Simulation summary

Co3Ge2 (R-3m, rhombohedral)
functional: r2SCAN+rVV10
heat of formation: 0.0 eV per atom

CaLa2SbN (P4/mmm, tetragonal)
functional: r²SCAN
heat of formation: -1.2 eV per atom

MgZnTe2 (I-42d)
functional: r²SCAN
heat of formation: -0.8 eV per atom

ZnAgCu (I4mm, tetragonal)
functional: HSE
heat of formation: 0.0 eV per atom

CuRh3Al4 (Im-3m, cubic)
functional: RPA@r2SCAN
heat of formation: -0.9 eV per atom

NbTa2MoB4 (Amm2, orthorhombic)
functional: r²SCAN
heat of formation: -0.8 eV per atom

Hg2ZnCd3Se6 (P1, triclinic)
functional: LDA
remark: doubtful: it includes the strain energy of another functional's geometry
heat of formation: -0.4 eV per atom

Rb2BeO2 (I4/mmm, tetragonal)
functional: BEEF-vdW
heat of formation: -1.8 eV per atom